Computed values

crystal & case & method & remark & result \\
\hline
SiH2(NEt2)2 adsorbed on β-Si3N4(0001) with 6.0 F and 6.0 NH per nm² & associative (non-dissociative) adsorption at 0.67 nm⁻² & r2SCAN+rVV10 & not checked against measurements & adsorption energy (negative if bound) -0.75 eV \\
gas-phase reaction BiCl2(NHtBu) → BiCl2 + NHtBu & - & a collision-limit estimate on r2SCAN-D4//PBE0-D3(BJ) & not checked against measurements & log10 of an upper bound on the high-pressure rate constant in s⁻¹ (200 °C) -2.7; log10 of an upper bound on the high-pressure rate constant in s⁻¹ (300 °C) 1.3; log10 of an upper bound on the high-pressure rate constant in s⁻¹ (400 °C) 4.0 \\
α-cristobalite SiO2(101) with 4.9 single silanols per nm² & band of the Si-O stretch of OH bonded to Si (mixed with the motion of the slab's own bonds; the higher in wavenumber of 2 such; one mode per cell) at the reacting site after the step O-H* + SiMe2(NMe2)2 → O-SiMe2(NMe2)* + HNMe2, 1.6 nm² cell & PBEsol & such values missed their lab check in r2SCAN+rVV10; the product may have lower forms & harmonic wavenumber 954 cm-1 \\
P at the Cu(111)/TaN(0001) coincidence interface with N-terminated WC-type TaN & 0.66 nm² of interface per solute atom, surface cell ratio 4:3, relative rotation 30°, residual TaN strain -0.6% / -0.6% & r2SCAN & not checked against measurements; an idealized interface, with no sites tried inside the TaN; the fracture surfaces are metastable & free-surface segregation energy from a substitutional site in bulk Cu (negative if bound) (solute on the TaN fracture surface) -1.45 eV \\
a-InGaZnO$_4$ at a low density of 5.24 g/cm³ & In atom (bonded to 4 O; 1.81 Å from the defect) at an O vacancy (charge +2; the missing O was bonded to 1 In, 1 Ga and 1 Zn; nearest metals In at 1.8 Å, Zn at 2.1 Å, Ga at 2.5 Å, Zn at 2.8 Å and Zn at 3.1 Å) & r2SCAN & not checked against measurements; a learned potential made the glass; includes a lasting rearrangement of the glass; without the cell's charged background, about 0.2 eV higher per unit of positive charge; with the core hole its sign may differ & initial-state In 1s binding-energy shift (relative to its element's mean in the defect-free film) 0.69 eV; initial-state In 1s binding-energy shift (relative to the same atom without the defect) 0.52 eV \\
H/Si$_{0.5}$Ge$_{0.5}$(100)-(2×1) with two H per dimer, one on each atom & C atom (in C6H18N3Sn; bonded to 3 H and N; one of 6 alike) of reacted Sn(NMe2)4 (split into C6H18N3Sn (on Ge) and C2H6N (on Si)), coverage 0.82 × 10¹⁴ cm⁻² & PBEsol ΔSCF on r2SCAN+rVV10 geometries & not checked against measurements; one random arrangement of the alloy; other products may be lower & core-level C 1s binding-energy shift (relative to C bonded to 3 H and N in gaseous Sn(NMe2)4) -1.15 eV \\
bare Co(0001) & surface Co atom (bonded to 9 Co, and to O of the adsorbate; 0.1 Å above the adsorbate-free surface's top heavy atom; one of 5 alike) beside the adsorbed product of the step MoO2Cl2 → MoOCl2* + O*, coverage 1.19 per nm² & PBEsol ΔSCF on r2SCAN+rVV10 geometries & its lab check passed, but had no case like this; its calibration, in a metal, may not carry over; the product may have lower forms; about the mean of a spin-split line & core-level Co 2p3/2 binding energy (from the Fermi level, calibrated to one measured line) 778.37 eV \\
reaction Ti(CH3)Cp2* → TiCp2* + CH3* on Si-terminated C54-TiSi2(111) & - & optB88-vdW//rev-vdW-DF2 & this method puts whole depositions too far uphill & reaction energy (each species adsorbed separately) -0.10 eV \\
SeOCl + O⁺ + 2e⁻ channel in the electron ionization of gas-phase SeO$_2$Cl & - & ωB97M-V//ωB97X-D3(BJ) & not checked against measurements & thermochemical threshold energy at 0 K 16.07 eV \\
wet-etch reaction in which aqueous HF$_2$⁻ breaks the Si-Si bond of silicon modeled as a Si(SiH$_3$)$_2$(OH)-SiH$_3$ cluster & 2 additional explicit H₂O, etchant at 1 mol L⁻¹, associative reaction path & ωB97M-V/SMD//B3LYP-D4 & this method missed its lab check & Gibbs energy of the reactant complex relative to the separated reactants (25 °C) 18.3 kJ/mol; Gibbs energy of the first transition state relative to the separated reactants (Si-F forms and 2 H transfers, 25 °C) 54.6 kJ/mol; Gibbs energy of the first intermediate relative to the separated reactants (adduct, 25 °C) 31.4 kJ/mol; Gibbs energy of the second transition state relative to the separated reactants (Si-Si breaks, 25 °C) 73.3 kJ/mol; Gibbs energy of the second intermediate relative to the separated reactants (with the bond broken and a new group on the center, 25 °C) 65.2 kJ/mol; Gibbs energy of the product complex relative to the separated reactants (25 °C) -98.8 kJ/mol \\
Ge-H bond scission by HF in GeH(GeH$_3$)$_2$-H (a Ge model cluster) in water & direct mechanism with no adduct intermediate, 2 additional explicit waters, etchant concentration 1 mol/L & LC-ωPBE-D3(BJ)/SMD//B3LYP-D4 & this method missed its lab check; the change with temperature is unreliable; ωB97M-V's barriers for Ge and SiGe are far above those from measured etch rates & log10 of the Eyring rate per bond in s⁻¹ (80 °C, 1 mol/L of etchant) -11.7 \\
pristine Mo(110) & surface Mo atom (bonded to H and 10 Mo, and to N of the adsorbate; 0.1 Å above the adsorbate-free surface's top heavy atom) beside the adsorbed product of the step NH3 → NH2* + H* (NH3 dissociates at a bond to H), coverage 0.89 × 10¹⁴ cm⁻² & PBEsol ΔSCF on r2SCAN+rVV10 geometries & the product may have lower forms & core-level Mo 3d5/2 binding energy (from the Fermi level, calibrated to one measured line) 227.87 eV; core-level Mo 3d5/2 binding-energy shift (relative to the substrate's own line) -0.03 eV \\
interstitial O in amorphous In-Ga-Zn oxide (In:Ga:Zn = 3:1:1) & at a site where it rests at charge 0 as a peroxide ion, with O bonded to Ga at 2.08 Å, In at 2.11 Å, and O bonded to In at 2.18 Å, In at 2.24 Å, In at 2.43 Å & HSE06 & a learned potential made the glass; not checked against measurements, and a related check on crystals missed; a single hole may be bound too weakly; one site in one model; a lower form of another sort isn't counted & effective correlation energy U -0.50 eV \\
c-[CH$_2$CH$_2$CH$_2$CHCH] adsorbed on Mo$_5$Si$_3$(110) with Si termination & - & optB88-vdW//rev-vdW-DF2 & the same calculation in rev-vdW-DF2 missed its lab check & adsorption energy (negative if bound) -1.56 eV; formation energy (against CH4(g) and H2(g)) 3.25 eV \\
Σ3 [1$\bar{1}$0] (110)/(114) asymmetrical tilt grain boundary in bcc tantalum & - & LAK + Landauer transport & the same calculation in r2SCAN missed its lab check; may depend on the cell's size & specific resistance 1.39 fΩ m²; mean electron reflection probability (incident from the (110) grain) 69.3 %; mean electron reflection probability (incident from the (114) grain) 69.9 %; Landauer conductance per area 0.5013 ×10¹⁵ S/m² \\
Ge(100)-(2×1), with one OH and one H on each dimer, and every OH on the same side of the row & band of the symmetric C-H stretch of CH3 bonded to N (mixed with the C-H stretch of CH2 bonded to C and N; 3 modes per cell) at the reacting site after the step O-H* + Hf(NEtMe)4 → O-Hf(NEtMe)3* + HNEtMe, 1.3 nm² cell & r2SCAN+rVV10 & the product may have lower forms & harmonic wavenumber (intensity-weighted mean) 2932 cm-1; anharmonic wavenumber (Morse estimate) 2798 cm-1; harmonic wavenumber with D in place of H 2111 cm-1 \\
a-InGaO (In:Ga = 1:1) & Ga atom (with a share of the trapped electrons; neighbours O at 1.86, 1.88 and 1.89 Å; nearest metal Ga at 2.45 Å; 1.58 Å from the defect) at an O vacancy (charge 0; the missing O was bonded to 1 In and 2 Ga; nearest metals Ga at 1.4 Å, Ga at 1.6 Å, In at 2.6 Å, In at 3.8 Å and In at 3.9 Å) & LAK on r2SCAN geometries & such values missed their lab check; a learned potential made the glass; the sign means little, as η is near 1 & quadrupole coupling C_Q of ⁷¹Ga 21.0 MHz; field-gradient asymmetry η 0.92 \\
4H phase of SmScO$_3$ & space group P31c, zero stress & HSE06 on r2SCAN+rVV10 geometries & not checked against measurements; the 4H hexagonal cell's phonons weren't tested; 4f levels left out & calculated band gap 5.57 eV \\
the gas-phase dissociation AlFCl⁻ → AlF + Cl⁻ & - & ωB97M-V//ωB97X-D3(BJ) & not checked against measurements & dissociation energy at 0 K 1.42 eV \\
gaseous MoO2(CH3CH(CH3)O)Br & - & ωB97X-D3(BJ) & - & dipole moment 4.13 D \\
Si(111):OH (one OH bound to each first-layer Si) & etch step (*Si)3Si(OH) + HBr(g) → (*Si)3SiBr + H2O(g) (HBr replacing OH), 1.15 nm² surface cell & HSE06-D3(BJ)//r2SCAN+rVV10 & not checked against measurements & reaction energy (from the separated reactants to the separated products) -0.44 eV; reaction energy (from the separated reactants to the adsorbed products, before desorption) -0.59 eV; desorption energy of the gaseous product 0.15 eV \\
4H-carborundum & complex formed by N replacing C and F in an interstitial position, 4H polytype, charge +1, spin 1/2, on the quasi-cubic site of C, about Cs symmetry, nucleus: F with 2 Si at 1.63 to 2.00 Å, part of the defect, 1.95 Å from the atom with the most spin & r2SCAN on HSE06 geometries & this charge is never the stable one; in a test radical the isotropic part was over 25% off the all-electron value & isotropic ¹⁹F hyperfine coupling a 521 MHz; axial ¹⁹F hyperfine coupling b (A∥ = a + 2b) 165 MHz \\
adsorbed NbCl$_5$ on the distorted bare c-TaN(100) surface & associative (non-dissociative) adsorption at 0.65 nm⁻² & rev-vdW-DF2 & the same calculation in r2SCAN+rVV10 missed its lab check; distant slab atoms move, so it may depend on the cell's size; the thin slab distorts; the surface is metastable, as it has a lower form & adsorption energy (negative if bound) -5.75 eV \\
polar orthorhombic (Pca21) HfO2 with Y on 6.25% of the cation sites and Nb on 6.25% of the cation sites & stress-free, one quasi-random Hf28Y2Nb2O64 cell, uniform polarization reversal with the polar and spacer layers swapping roles & LDA & not checked against measurements; another path to the same state is lower & switching barrier 125.9 meV per formula unit \\